DFT results

[LAK on r²SCAN geometries] amorphous InGaZnO4, H atom (neighbours Zn at 1.70 Å (which has 4 O), Zn at 1.86 Å (4 O); nearest O at 2.69 and 2.71 Å) at an O vacancy holding one H (charge 0; as H on metal; the missing O was bonded to 1 In, 1 Ga and 2 Zn; nearest metals Zn at 2.0 Å, Zn at 2.0 Å, Ga at 2.5 Å, In at 2.6 Å and Ga at 3.3 Å) (remark: not checked against measurements; a learned potential made the glass; this form is never the stable one in HSE06): isotropic ¹H hyperfine coupling = 6.3 MHz, principal ¹H hyperfine value (smallest in size) = 5.4 MHz, principal ¹H hyperfine value (middle in size) = 5.5 MHz, principal ¹H hyperfine value (largest in size) = 8.0 MHz